Computed values

| formula | space group | case | experimental value | theory | remark | result |
|---|---|---|---|---|---|---|
| YCuSTe | R-3m | - | - | HSE | - | formation energy per atom -1.36 eV/atom |
| V3C | Pnma | (010) surface, 9.8 Å film | - | GGA-PBEsol | - | DOS near EF (about ±0.2 eV) 1.000 states/eV per atom |
| MgAg2AsS4 | I-4 | Cd-on-Ag substitution (CdAg) (site 2 of 2), 1/8 substitution | - | PET-OMat-S (machine-learned potential) | - | substitution energy E_sub -0.98 eV |
| NiTi | Pnma | (100) surface, 10.2 Å film | - | v2-sregTM | - | DOS near EF (about ±0.2 eV) 1.035 states/eV per atom |
| TiMo3Te8 | Pmm2 | Sb-on-Te substitution (SbTe) (site 3 of 4), 1/16 substitution | - | r2SCAN+rVV10 | - | lattice constant a 3.527 Å; b 14.14 Å; c-axis lattice parameter 6.214 Å; average distance from the dopant site to its 3 nearest neighbors 2.834 Å; relative change in mean atomic volume -0.706 % |
| NiAuIn4 | P4/mmm | neutral Au vacancy, 24-atom cell, from the pure elements | - | PET-OMAD-S (machine-learned potential) | - | E_form 1.19 eV |
| Li8S3O | Pm-3m | - | - | GGA-PBEsol | - | ε(0) 10.2 |
| LaPd2Ga | R-3m | - | - | OFR2 | doubtful: it includes the strain energy of another functional's geometry | formation energy per atom -0.83 eV/atom |
| L10 VPt (101) | - | 15.4 Å thick film | - | GGA-PBEsol | - | surface energy per unit area 2.51 J m⁻² |
| B-V2O5 | C2/c | - | V2O5 (Pmmn): band gap 2.34 eV | mBEEF | - | theoretical largest spacing between adjacent energy levels near the Fermi level 1.747 eV; theoretical energy of the lowest unoccupied state relative to the highest occupied state 1.747 eV |
| BaAuNiSn2 (100) | P4/nmm | 9.4 Å thick film | - | SevenNet-l3i5 (machine-learned potential) | - | surface energy per unit area 0.44 J m⁻² |
| NiAl2 | - | (100) film, about 8 Å thick ({100} on the underlying tetragonal axes), with Si for the outermost Al | - | HSE | - | workfunction 4.65 eV |